First-principles data

We ran r2SCAN+rVV10 on the reaction P=O + NH3 → P(NH2)-OH of one molecule with one P=O bond in borophosphosilicate glass with three B and two P to 14 Si (modelled as Si28B6P4O75) (at one 1.45 Å bond picked as typical, with the attacked P bonded to O at 1.45, O at 1.56, O at 1.56 and O at 1.58 Å, and the double bond's O to 1 P) (remark: not checked against measurements; the glass is a bond-switching model; other bonds change too) and found that its insertion energy of the intact molecule from the gas phase to a site beside the bond in the empty glass is 0.00 eV.
We ran rev-vdW-DF2 on r2SCAN+rVV10 geometries on the reaction Si-N + H2O → Si-OH + H-N of one molecule with one Si-N bond in hydrogenated amorphous silicon carbonitride (SiCN:H) with 39% H (modelled as Si36N22C28H54) (at one 1.77 Å bond picked for a low transition state, with the attacked Si bonded to 2 N and 2 C, and the leaving N to 1 H and 2 Si at angles of 116° and 118° to the bond) (remark: not checked against measurements; the glass is a bond-switching model) and found that its insertion energy of the intact molecule from the gas phase to a site beside the bond in the empty glass is -0.41 eV.
We ran r2SCAN+rVV10 on the reaction Si-O + NH3 → Si-NH2 + H-O of one molecule with one Si-O bond in non-crystalline Si₄O₅N₂ (representative scissile bond of 1.61 Å, attacked Si center bearing 3 O and 1 N, departing O 2-fold coordinated by Si with a bond angle of 149°) (remark: not checked against measurements; a learned potential made the glass) and found that its insertion energy of the intact molecule from the gas phase to a site beside the bond in the empty glass is 0.24 eV.
When the reaction Hf-O + NH3 → Hf-NH2 + H-O of one molecule with one Hf-O bond in amorphous HfSiO4 (at one 1.97 Å bond picked for a low transition state and for a low product, with the attacked Hf bonded to 6 O, and the leaving O to 2 Hf at an angle of 107° to the bond) is calculated with r2SCAN+rVV10 (remark: not checked against measurements; a learned potential made the glass; other bonds change too; the search is unsure in glasses with a metal), the insertion energy of the intact molecule from the gas phase to a site beside the bond in the empty glass is -1.78 eV.
When the reaction Si-H + H2O → Si-OH + H2 of one molecule with one Si-H bond in amorphous hydrogenated silicon with 10 at.% hydrogen content (simulated as H₁₂Si₁₀₈) (at one 1.5 Å bond picked for a low transition state, with the attacked Si bonded to H at 1.50, Si at 2.32, Si at 2.37 and Si at 2.38 Å, and the leaving H to 1 Si) is calculated with rev-vdW-DF2 on r2SCAN+rVV10 geometries (remark: not checked against measurements; a learned potential made the glass; other bonds change too; some cells of the glass have a lower form), the insertion energy of the intact molecule from the gas phase to a site beside the bond in the empty glass is -0.59 eV.
We ran rev-vdW-DF2 on r2SCAN+rVV10 geometries on the reaction Si-O + NH3 → Si-NH2 + H-O of one molecule with one Si-O bond in non-crystalline Si₂N₂O (single site chosen for a low-energy transition state: bond length 1.63 Å, Si under attack with 3 O and 1 N neighbors, departing O with 2 Si neighbors and a bond angle of 120°) (remark: not checked against measurements; a learned potential made the glass) and found that its insertion energy of the intact molecule from the gas phase to a site beside the bond in the empty glass is -0.97 eV.
When the reaction Si-CH3 + CH3OH → Si-OCH3 + CH4 of one molecule with one Si-CH3 bond in organosilicate glass (SiCOH) with two methyl groups to three Si (modelled as Si27C18O45H54) (at one 1.83 Å bond picked as typical, with the attacked Si bonded to 3 O and 1 C, and the leaving C to 3 H and 1 Si at angles of 109°, 111° and 112° to the bond) is calculated with PBE0-D3(BJ) on r2SCAN+rVV10 geometries (remark: not checked against measurements; the glass is a bond-switching model), the insertion energy of the intact molecule from the gas phase to a site beside the bond in the empty glass is -0.39 eV.
When the reaction Si-C + H2O → Si-OH + H-C of one molecule with one Si-C bond in amorphous Si-O-C network in which 9% of the atoms are C and none are H (model stoichiometry Si₄₂C₁₀O₆₄) (at a 1.89 Å scissile bond chosen as representative, where the attacked silicon has 3 O and 1 C ligands and the leaving carbon binds 4 Si, its other bonds at 107°, 114° and 117° to this one) is calculated with rev-vdW-DF2 on r2SCAN+rVV10 geometries (remark: not checked against measurements; the glass is a bond-switching model), the insertion energy of the intact molecule from the gas phase to a site beside the bond in the empty glass is -0.03 eV.